Computed values

formula & space group & case & method & remark & result \\
\hline
adsorbate-free α-Al₂O₃(0001) & - & top Al atom (originally bonded to 3 O) carrying 2 SCH3 (the surface has 2 H on its O atoms), 1.37 nm² slab cell & r2SCAN+rVV10 & - & atoms-in-molecules (AIM) Bader charge of Al 2.50 e; Σq_Bader over the ligands -1.57 e; outward movement of the Al atom 1.01 angstrom; shortest bond distance from the Al atom to the surface 1.76 angstrom; number of unbroken bonds between the Al atom and the surface 3 \\
the gas-phase dissociative electron attachment e⁻ + CH2F2 → CH2F + F⁻ & - & - & PBE0-D3(BJ)//ωB97X-D3(BJ) & not checked against measurements & 0 K thermochemical limit for the reaction 1.75 eV \\
SiI on the (110) surface of molybdenum precovered with 16.9 silicon atoms per nm² & - & slab cell with a surface area of 1.12 nm² & RPBE//rev-vdW-DF2 & the same calculation in rev-vdW-DF2 missed its lab check on clean surfaces; the surface itself rearranges & ΔE_form with SiH₄, HI and H₂ gases as the energy reference -0.71 eV; ΔΔE_ads vs. clean surface (positive = weaker binding) 1.37 eV \\
gas-phase dissociation InCl3(py) → InCl2(py) + Cl & - & py: pyridine & r2SCAN-D4//ωB97X-D3(BJ) & not checked against measurements & BDE at 0 K 3.95 eV \\
Hf₂Pd₂In intermetallic & P4/mbm, #127 & r2SCAN-relaxed structure & PBEsol + Boltzmann transport with a constant mean free path & the same calculation in r2SCAN missed its lab check; so anisotropic that a polycrystal's value can lie far from the mean & ordinary Hall coefficient for B ∥ a and ωcτ ≪ 1 at 295 K (RH < 0 for electrons) 0.420 ×10⁻¹⁰ m³/C; 295 K low-field ordinary Hall coefficient (B along c, electrons negative, holes positive) 4.93 ×10⁻¹⁰ m³/C; ordinary Hall coefficient R0 in the weak-field limit at 295 K, averaged over directions (negative for electron-like carriers) 1.92 ×10⁻¹⁰ m³/C \\
B3 (zinc blende) Al₀.₆₇Sc₀.₃₃N containing 12.5 at.% substitutional Be (cation-site basis) and 4.17% compensating V_N (N-site basis) & - & fully relaxed Al₂₆Sc₁₆Be₆N₄₆ supercell, one special quasi-random structure & HSE06 on r2SCAN+rVV10 geometries & not checked against measurements & E_VBM − E_VBM(wurtzite), aligned at the anions -0.20 eV; conduction band minimum relative to that of the wurtzite phase, anion-aligned 0.05 eV \\
SiH2(NHtBu)2 adsorbed on bare NiSi(010), in the setting Pnma, whose b is the shortest axis & - & adsorbed as the whole molecule, 0.44 per square nanometre & r2SCAN+rVV10 & the thin slab distorts; the surface is metastable, as it has a lower form & deformation energy of the substrate 0.39 eV; deformation energy of the adsorbate 1.78 eV; interaction term of the adsorption energy, with adsorbate and surface in their deformed geometries -4.57 eV; E_ads,nl (nonlocal dispersion part of the adsorption energy) -0.81 eV \\
monoclinic HfO₂(001) with a bridging hydroxyl coverage of 7.6 OH/nm² & - & reaction O-H* + (O)2Hf(NMe2)2* → (O)3Hf(NMe2)* + HNMe2 (later ligand exchange; following O-H* + Hf(NMe2)4 → O-Hf(NMe2)3* + HNMe2 and then O-H* + O-Hf(NMe2)3* → (O)2Hf(NMe2)2* + HNMe2; the grafted Hf is bonded to three O of the surface), in-plane supercell area 1.06 nm² & r2SCAN+rVV10 & - & zero-point vibrational energy correction to the barrier height -0.13 eV \\
amorphous InGaZnO₄ (a-InGaZnO₄) & - & O atom (bonded to 1 In, 1 Ga and 2 Zn at 1.82 to 2.20 Å), quenched sample no. 7, free of defects & r²SCAN & such values missed their lab check; a learned potential made the glass & ¹⁷O C_Q 3.22 MHz; asymmetry parameter η of the electric field gradient tensor 0.88 \\
combined attack of H₃PO₄ and H₃O⁺ on a Si(OH)₂F-OSiH₃ cluster representing SiO₂ with Si–O bond rupture in aqueous medium & - & extra explicit H2O: 3, etchant: 1 mol/L, preassociated, mechanism: associative & ωB97M-V/C-PCM//B3LYP-D4 & this method missed its lab check & ΔG(separated reactants → reactant complex) at 25 °C 30.6 kJ/mol; G(TS1) − G(separated reactants) for Si–O formation at 25 °C 49.1 kJ/mol; ΔG for forming the first intermediate, an adduct, from the separate reactants at 25 °C 26.5 kJ/mol; ΔG(IM2) relative to isolated reactants (adduct, T = 25 °C) 67.1 kJ/mol; free energy of the product complex with respect to the isolated reactants at 25 °C 35.9 kJ/mol \\
β-Si₃N₄(0001) with 6.0 NH₂/nm² and 6.0 NH/nm² & - & band of the symmetric N-H stretch of weakly hydrogen-bonded NH2 bonded to Si (5 modes per cell) at the reacting site before the step N-H* + Hf(NMe2)4 → N-Hf(NMe2)3* + HNMe2, 1.5 nm² per periodic cell & rev-vdW-DF2 & not checked against measurements & infrared intensity per cell for polarization perpendicular to the surface 0.1 km/mol \\
reaction Ru(acac)3(g) + 9 (CH3)2NNH2(g) → Ru(s) + 9 CH3NCH2(g) + 9 HCN(g) + 6 CO(g) + 39/2 H2(g) & - & acac: acetylacetonate & rev-vdW-DF2 & this method missed its lab check, putting depositions too far uphill & electronic energy change of the reaction, ΔE 25.77 eV; ΔrG at 200 °C, pi = 1 bar for every gas -3.16 eV; ΔrG at 300 °C, pi = 1 bar for every gas -7.98 eV; ΔrG at 400 °C, pi = 1 bar for every gas -12.86 eV \\